Computed values

We ran DFT-HSE06 on Mo₄ZrMgK₂O₁₆ (No. 12) and found that its calculated band gap with spin-orbit coupling is 4.62 eV.
We ran DFT-r2SCAN on GaNb₃C₂ (No. 194) and found that its calculated band gap is 0.00 eV.
We ran r2SCAN+D4 on AuSbS (Pca21) and found that its net magnetic moment is 0.00 μB per atom.
When the (112̄2) face of BeNi₃Sc₂ (No. 194) (NM calculation) is calculated with DFT-r2SCAN, the surface energy is 1.93 J/m².
We ran DFT-r2SCAN on Sc4PtAl (F-43m) and found that its volume is 21.3 Å³ per atom.
We ran r2SCAN+rVV10 on Bi₃CsSe₅ (No. 62) and found that its shear modulus is 16 GPa and its Young's modulus is 40 GPa.
We ran an optimally tuned hybrid (PBE-based) on AlLa₃Te₆ (No. 36) and found that its tuned share of exact exchange at short range is 33.1 % and its spread of the Wannier function that it's tuned on is 3.86 Å².
We ran DFT-r2SCAN on InAuTi₆ (No. 200) and found that its shear modulus is 72 GPa and its Young's modulus is 181 GPa.
When ordered CuIn₀.₅Ga₀.₅Te₀.₅S₁.₅ (No. 1) is calculated with DFT-r2SCAN, the lattice thermal conductivity along a at 300 K by the Boltzmann equation in r2SCAN is 5.80 W/(m K), the lattice thermal conductivity along b at 300 K by the Boltzmann equation in r2SCAN is 5.76 W/(m K), the lattice thermal conductivity along c at 300 K by the Boltzmann equation in r2SCAN is 5.81 W/(m K), the free path beyond which half of the heat is carried at 300 K by the Boltzmann equation in r2SCAN is 137.4 nm, the mean lattice thermal conductivity with one isotope of each element at 300 K by the Boltzmann equation in r2SCAN is 5.89 W/(m K) and the share of the heat-carrying phonons' scattering that is by four-phonon collisions at 300 K by the Boltzmann equation in r2SCAN is 13.6 %.
We ran DFT-r2SCAN on Sc₃Te₂S₂ (No. 12) and found that its volume is 23.9 Å³ per atom.
We ran revTPSS on Al₄Mn₃ (No. 139) and found that its formation energy is -0.20 eV per atom.
When TaAg₃Se₄ (No. 215) is calculated with DFT-r2SCAN, the electronic permittivity by r2SCAN is 5.17.
We ran DFT-r2SCAN on MnY₆Si₂S₁₄ (No. 143) and found that its density is 3.80 g/cm³, its energy above competing phases is -11 meV/atom and its cohesive energy is 5.29 eV/atom.
When ordered Mg₀.₅Hg₀.₅Se (No. 122) (temperature: 300) is calculated with DFT-r2SCAN, the lattice thermal conductivity in its best direction at 300 K by the Boltzmann equation in r2SCAN is 0.83 W/(m K), the mean lattice thermal conductivity with one isotope of each element at 300 K by the Boltzmann equation in r2SCAN is 0.76 W/(m K), the share of the heat-carrying phonons' scattering that is by four-phonon collisions in r2SCAN at 300 K is 35.8 %, the free path beyond which half of the heat is carried at 300 K by the Boltzmann equation in r2SCAN is 23.5 nm, the lattice thermal conductivity along a at 300 K by the Boltzmann equation in r2SCAN is 0.71 W/(m K) and the lattice thermal conductivity along b at 300 K by the Boltzmann equation in r2SCAN is 0.71 W/(m K).
We ran DFT-HSE06 on WTiCaBa₃O₉ (No. 186) and found that its volume is 14.9 Å³ per atom.
We ran r2SCAN+rVV10 on the (100) surface of Sc5SbTe4 (I4/m) (remark: perhaps lowered by a distortion) and found that its surface energy is 0.71 J/m².
When AlGeO₂ (No. 166) is calculated with DFT-r2SCAN, the density is 5.04 g/cm³, the energy above competing phases is 173 meV/atom, the cohesive energy is 5.53 eV/atom and the states at Fermi level is 0.09 per eV per atom.
We ran derived from Eliashberg theory (on r2SCAN's linear response, with PBEsol's spin-orbit correction) on Hf2AlGe3 (Amm2) (spin-orbit: if heavy) and found that its depairing current density without defects is 0.00 MA/cm².
We ran DFT-HSE06 on W₂ZnCuO₈ (No. 1) and found that its calculated band gap is 3.60 eV.
We ran at 0 K, r2SCAN on CuSm₃GeS₇ (No. 173) and found that its largest clamped Pockels coefficient r is 0.98 pm/V, its clamped n³r over the permittivity along the field in the best direction is 1.02 pm/V and its largest clamped n³r is 17.6 pm/V.
When MoTaB₂ (No. 38) (pair: Mo Ta) is calculated with a learned potential, in random cells that it relaxed and DFT didn't, the ordering energy by a learned potential, in cells that it relaxed and DFT didn't is 12 meV per atom.
We ran a photodiode's simulation (drift-diffusion, with HSE06's gap and carriers and r2SCAN+rVV10's spectrum) on Sr₃Ra₃Sb₂N₂ (No. 194) (remark: for evenly absorbed light, since the calculation absorbs none) and found that its photodiode bandwidth is 2.86 GHz and its saturation current density is 1343.8 A/cm².
When Ti₅Al₂N₃ (No. 166) is calculated with DFT-r2SCAN, the formation energy is -1.42 eV per atom.
When the (0001) face of Sc₂NH (No. 156) is calculated with r2SCAN+rVV10, the surface energy is 1.07 J/m².